| compound | space group | case | method | remark | result |
|---|---|---|---|---|---|
| m-ZrO$_2$ | - | Co interstitial defect, at the lowest point of the migration energy curve | HSE | a rival form or path lies close; not checked against measurements | relaxation volume in charge state +2 with the Fermi level at the valence band maximum 5.9 Å^3; charge-state +2 relaxation volume, Fermi level pinned to the conduction band edge 4.7 Å^3 |
| m-HfO$_2$ | - | complex of a substitutional In impurity at the Hf site and a Cu interstitial defect, minimum-energy configuration at every charge state | DD-r2SCAN | not checked against measurements | relaxation volume in charge state +2 with the Fermi level at the valence band maximum 8.4 Å^3; charge-state +2 relaxation volume, Fermi level pinned to the conduction band edge 10.9 Å^3; slope of defect formation energy vs. (001) biaxial tensile strain, charge state +2, Fermi level at VBM -158 meV/%; slope of defect formation energy vs. tensile strain, uniaxial stress along [100], charge +2, Fermi level at the valence band edge -60 meV/% |
| zinc-blende GaSb | F$\bar{4}$3m, cubic | complex of a substitutional Be impurity at the Ga site and a Sb vacancy defect, minimum-energy configuration at every charge state | HSE | not checked against measurements | Ω$_{rel}$ at q = 0 -25.2 Å^3; minimum dE_f/dε over defect orientations for biaxial tensile strain in the (001) plane, charge state 0 64 meV/%; upper bound over defect orientations of the formation energy change per unit tensile biaxial strain in the (001) plane, defect charge 0 164 meV/%; rate of change of the formation energy with uniaxial-stress tensile strain along [110], q = 0, lowest value over orientations 10 meV/%; strain derivative of the defect formation energy for uniaxial stress along [110] (tensile strain positive), charge state 0, maximum over defect orientations 148 meV/% |
| ordered Hf$_{0.5}$Zr$_{0.5}$O$_2$ | Pc, monoclinic | complex of a substitutional C impurity at the O site and a substitutional Sc impurity at the Hf site, ordered phase of the alloy, minimum-energy defect configuration at each q | DD-r2SCAN | the spin is unsure; not checked against measurements | relaxation volume in charge state +1 with the Fermi level at the valence band maximum 3.3 Å^3; charge-state +1 relaxation volume, Fermi level pinned to the conduction band edge 5.5 Å^3; slope of defect formation energy vs. (001) biaxial tensile strain, charge state +1, Fermi level at VBM -52 meV/%; slope of defect formation energy vs. tensile strain, uniaxial stress along [100], charge +1, Fermi level at the valence band edge 25 meV/% |
| zinc-blende InP | F$\bar{4}$3m, cubic | La interstitial defect, at the lowest point of the migration energy curve | GGA-PBEsol | a rival form or path lies close; the same calculation in r2SCAN missed its lab check | relaxation volume in charge state +3 with the Fermi level at the valence band maximum 47.8 Å^3; charge-state +3 relaxation volume, Fermi level pinned to the conduction band edge 86.4 Å^3 |
| α-GaN | - | complex of a substitutional Li impurity at the Ga site and a substitutional Si impurity at the Ga site, minimum-energy configuration at every charge state | DD-r2SCAN | not checked against measurements | relaxation volume in charge state -1 with the Fermi level at the valence band maximum -4.4 Å^3; charge-state -1 relaxation volume, Fermi level pinned to the conduction band edge -10.4 Å^3; slope of defect formation energy vs. (001) biaxial tensile strain, charge state -1, Fermi level at VBM 115 meV/%; lowest slope of formation energy vs. tensile strain among defect orientations, uniaxial stress along [100], charge -1, Fermi level at the valence band maximum 38 meV/%; max. dE_f/dε over orientations (uniaxial stress ∥ [100], tensile ε > 0, q = -1, E$_F$ = E$_{VBM}$) 39 meV/% |
| bixbyite In$_2$O$_3$ | Ia$\bar{3}$, cubic | complex of a substitutional Zn impurity at the In site and a substitutional Zr impurity at the In site, minimum-energy configuration at every charge state | DD-r2SCAN | not checked against measurements | relaxation volume in charge state +1 with the Fermi level at the valence band maximum -2.6 Å^3; charge-state +1 relaxation volume, Fermi level pinned to the conduction band edge 3.1 Å^3 |
| rhombohedral LaAlO3 | R-3c | Fe on Al's site, in its lowest form at each charge | r²SCAN | rough, as the host's stress is far from linear; not checked against measurements | relaxation volume in charge state -1 with the Fermi level at the valence band maximum 10.4 Å^3; charge-state -1 relaxation volume, Fermi level pinned to the conduction band edge 11.3 Å^3 |
| TiAlN2 | I41/amd | interstitial I, most stable site, I takes a site of N and pushes that atom out, I next to 3 Al and 3 Ti and 11 N, host N displaced off the lattice sites | r²SCAN | rough, from a coarse k-mesh | relaxation volume 35.0 Å^3 |
| TaB$_2$ | P6/mmm, hexagonal | C$_{i}$ migration, at the highest-energy saddle point for 3D diffusion, C coordinated by 3 B | r²SCAN | the real crystal is probably full of vacancies, unlike this ideal one; rough, from a coarse k-mesh | relaxation volume 10.8 Å^3 |
| w-AlN | - | complex of a substitutional S impurity at the N site and a N interstitial, minimum-energy configuration at every charge state | DD-r2SCAN | not checked against measurements | Ω$_{rel}$ at q = 0 18.6 Å^3; slope of the defect formation energy versus biaxial strain in the (001) plane (tensile positive) for charge state 0 -433 meV/%; rate of change of the formation energy with uniaxial-stress tensile strain along [100], q = 0, lowest value over orientations -188 meV/%; strain derivative of the defect formation energy for uniaxial stress along [100] (tensile strain positive), charge state 0, maximum over defect orientations -87 meV/% |
| BAs | F-43m | Y on B's site at the coherent twin boundary on (111), a rotation twin, charge 0 | r2SCAN (VASP) | - | V$_{rel}$ (far from the fault) 25.3 Å^3 |
| C-type Y$_2$O$_3$ | - | complex of a substitutional Si impurity at the Y site and a substitutional Si impurity at the Y site, minimum-energy configuration at every charge state | HSE | not checked against measurements | relaxation volume in charge state +2 with the Fermi level at the valence band maximum -25.2 Å^3; charge-state +2 relaxation volume, Fermi level pinned to the conduction band edge -15.9 Å^3; minimum dE_f/dε over defect orientations for biaxial tensile strain in the (001) plane, q = +2, E$_F$ at the VBM 107 meV/%; maximum dE_f/dε over defect orientations for biaxial tensile strain in the (001) plane, q = +2, E$_F$ at the VBM 338 meV/%; lowest slope of formation energy vs. tensile strain among defect orientations, uniaxial stress along [110], charge +2, Fermi level at the valence band maximum -18 meV/%; max. dE_f/dε over orientations (uniaxial stress ∥ [110], tensile ε > 0, q = +2, E$_F$ = E$_{VBM}$) 156 meV/% |
| diamond cubic Si | Fd-3m | Al on Si's site next to interstitial Cr, in its lowest form at each charge | DD-r2SCAN | - | Ω$_{rel}$ at q = 0 12.2 Å^3; slope of the defect formation energy versus biaxial strain in the (001) plane (tensile positive) for charge state 0 -95 meV/%; rate of change of the formation energy with uniaxial-stress tensile strain along [110], q = 0, lowest value over orientations -52 meV/%; strain derivative of the defect formation energy for uniaxial stress along [110] (tensile strain positive), charge state 0, maximum over defect orientations -38 meV/% |
| theta-Al$_2$O$_3$ | C2/m, monoclinic | complex of a substitutional N impurity at the O site and a H interstitial defect, minimum-energy configuration at every charge state | DD-r2SCAN | not checked against measurements | Ω$_{rel}$ at q = 0 3.7 Å^3; slope of the defect formation energy versus biaxial strain in the (001) plane (tensile positive) for charge state 0 -86 meV/%; ∂E$_{form}$/∂ε for [100] uniaxial loading with free lateral relaxation, tensile strain positive, charge 0 -41 meV/% |
| fluorite CaF$_2$ | - | complex of a Ca vacancy defect and a F interstitial, minimum-energy configuration at every charge state | HSE | not checked against measurements | Ω$_{rel}$ at q = 0 12.9 Å^3 |
| zinc-blende GaP | F-43m | interstitial Ag, in the lowest form on its migration path | HSE | a rival form or path lies close; not checked against measurements | relaxation volume in charge state +1 with the Fermi level at the valence band maximum 17.9 Å^3; charge-state +1 relaxation volume, Fermi level pinned to the conduction band edge 14.7 Å^3 |
| diamond (C) | - | complex of a B substitutional and a S substitutional, minimum-energy configuration at every charge state | DD-r2SCAN | - | Ω$_{rel}$ at q = 0 9.4 Å^3; minimum dE_f/dε over defect orientations for biaxial tensile strain in the (001) plane, charge state 0 -594 meV/%; upper bound over defect orientations of the formation energy change per unit tensile biaxial strain in the (001) plane, defect charge 0 -442 meV/%; rate of change of the formation energy with uniaxial-stress tensile strain along [110], q = 0, lowest value over orientations -353 meV/%; strain derivative of the defect formation energy for uniaxial stress along [110] (tensile strain positive), charge state 0, maximum over defect orientations -208 meV/% |
| CsCl-type RuAl | - | substitutional S impurity at the Ru site | RPBE | not checked against measurements | relaxation volume 5.3 Å^3; strain derivative of the formation energy under tensile biaxial strain in the (001) plane -68 meV/%; formation energy change per unit tensile strain under [100] uniaxial stress -23 meV/% |
| alpha-quartz SiO$_2$ | - | complex of a substitutional Hf impurity at the Si site and a Cu interstitial defect, minimum-energy configuration at every charge state | HSE | not checked against measurements | relaxation volume in charge state +2 with the Fermi level at the valence band maximum 14.8 Å^3; charge-state +2 relaxation volume, Fermi level pinned to the conduction band edge 48.4 Å^3 |
| CuAu-I ordered In$_{0.5}$Ga$_{0.5}$As | - | complex of a substitutional Si impurity at the In site and an In vacancy defect, ordered phase of the alloy, minimum-energy defect configuration at each q | HSE | not checked against measurements | relaxation volume in charge state -1 with the Fermi level at the valence band maximum -42.1 Å^3; charge-state -1 relaxation volume, Fermi level pinned to the conduction band edge -58.8 Å^3; slope of defect formation energy vs. (001) biaxial tensile strain, charge state -1, Fermi level at VBM 243 meV/%; minimum strain derivative of the defect formation energy over orientations, uniaxial tension along [100] of the tetragonal cell, charge state -1, Fermi level at the VBM 69 meV/%; max ∂E$_{form}$/∂ε for uniaxial stress along tetragonal [100], tension positive, maximum taken over orientations, charge state q = -1, ε$_F$ = VBM 168 meV/% |
| B1 MgO | - | Pt interstitial defect, at the lowest point of the migration energy curve | r²SCAN | not checked against measurements | relaxation volume in charge state +2 with the Fermi level at the valence band maximum 35.1 Å^3; charge-state +2 relaxation volume, Fermi level pinned to the conduction band edge 54.7 Å^3 |
| 3C-SiC | F$\bar{4}$3m, cubic | complex of a substitutional Al impurity at the Si site and a substitutional Al impurity at the Si site, minimum-energy configuration at every charge state | DD-r2SCAN | the pair may not be bound; not checked against measurements | relaxation volume in charge state -2 with the Fermi level at the valence band maximum 7.9 Å^3; charge-state -2 relaxation volume, Fermi level pinned to the conduction band edge 8.5 Å^3; minimum dE_f/dε over defect orientations for biaxial tensile strain in the (001) plane, q = -2, E$_F$ at the VBM -161 meV/%; maximum dE_f/dε over defect orientations for biaxial tensile strain in the (001) plane, q = -2, E$_F$ at the VBM -148 meV/%; lowest slope of formation energy vs. tensile strain among defect orientations, uniaxial stress along [110], charge -2, Fermi level at the valence band maximum -85 meV/%; max. dE_f/dε over orientations (uniaxial stress ∥ [110], tensile ε > 0, q = -2, E$_F$ = E$_{VBM}$) -74 meV/% |
| wurtzite ZnO | P6$_3$mc, hexagonal | Fe interstitial defect, at the lowest point of the migration energy curve | GGA-PBEsol | a rival form or path lies close; not checked against measurements | relaxation volume in charge state +2 with the Fermi level at the valence band maximum 16.5 Å^3; charge-state +2 relaxation volume, Fermi level pinned to the conduction band edge 19.6 Å^3 |
| alpha-quartz GeO$_2$ | - | S interstitial defect, at the lowest point of the migration energy curve | GGA-PBEsol | a rival form or path lies close; not checked against measurements | Ω$_{rel}$ at q = 0 24.2 Å^3 |
| rock-salt TaC | Fm-3m | Pt on Ta's site | r²SCAN | not checked against measurements | relaxation volume 1.2 Å^3; strain derivative of the formation energy under tensile biaxial strain in the (001) plane -41 meV/%; formation energy change per unit tensile strain under [100] uniaxial stress -17 meV/% |
| HfSiO$_4$ | I4$_1$/amd, tetragonal | complex of a substitutional Cl impurity at the O site and an O vacancy defect, at the lowest point of the migration energy curve | DD-r2SCAN | not checked against measurements | relaxation volume in charge state +1 with the Fermi level at the valence band maximum 5.7 Å^3; charge-state +1 relaxation volume, Fermi level pinned to the conduction band edge 9.6 Å^3 |
| zinc-blende ZnS | F$\bar{4}$3m, cubic | complex of a substitutional Ag impurity at the Zn site and a substitutional Al impurity at the Zn site, minimum-energy configuration at every charge state | DD-r2SCAN | not checked against measurements | relaxation volume in charge state +1 with the Fermi level at the valence band maximum 8.7 Å^3; charge-state +1 relaxation volume, Fermi level pinned to the conduction band edge 18.6 Å^3; minimum dE_f/dε over defect orientations for biaxial tensile strain in the (001) plane, q = +1, E$_F$ at the VBM -82 meV/%; maximum dE_f/dε over defect orientations for biaxial tensile strain in the (001) plane, q = +1, E$_F$ at the VBM -11 meV/%; lowest slope of formation energy vs. tensile strain among defect orientations, uniaxial stress along [110], charge +1, Fermi level at the valence band maximum -49 meV/%; max. dE_f/dε over orientations (uniaxial stress ∥ [110], tensile ε > 0, q = +1, E$_F$ = E$_{VBM}$) 7 meV/% |
| Ni$_3$Si | Pm$\bar{3}$m, cubic | Cl$_{i}$ migration, highest saddle point for 3D diffusion, Cl coordinated by 4 Ni and 1 Si, host Ni displaced from lattice sites | r²SCAN | rough, from a coarse k-mesh | relaxation volume 26.1 Å^3 |
| Nb3Al | Pm-3n | rearranged defect that began as C on Al's site | r²SCAN | the lattice has imaginary phonons in one or more functionals; a host atom left its site as it relaxed; probably only metastable against splitting into two defects | relaxation volume V$_{rel}$ calculated with a supercell of 216 lattice sites -0.2 Å^3; d$_{min}$(defect–Nb) 2.08 Å; distance between the C defect atom and the centre of its original site 1.05 Å; net atomic charge of the C defect atom from Bader analysis -1.75 e |
| ZB GaAs | - | complex of a substitutional Se impurity at the As site and a Ga vacancy defect, minimum-energy configuration at every charge state | r²SCAN | - | relaxation volume in charge state -1 with the Fermi level at the valence band maximum -12.4 Å^3; charge-state -1 relaxation volume, Fermi level pinned to the conduction band edge -30.1 Å^3; minimum dE_f/dε over defect orientations for biaxial tensile strain in the (001) plane, q = -1, E$_F$ at the VBM 41 meV/%; maximum dE_f/dε over defect orientations for biaxial tensile strain in the (001) plane, q = -1, E$_F$ at the VBM 76 meV/%; lowest slope of formation energy vs. tensile strain among defect orientations, uniaxial stress along [110], charge -1, Fermi level at the valence band maximum 11 meV/%; max. dE_f/dε over orientations (uniaxial stress ∥ [110], tensile ε > 0, q = -1, E$_F$ = E$_{VBM}$) 62 meV/% |
| ZrSiO4 | I41/amd | N on O's site next to Y on Zr's site, in its lowest form at each charge | DD-r2SCAN | not checked against measurements | Ω$_{rel}$ at q = 0 11.0 Å^3 |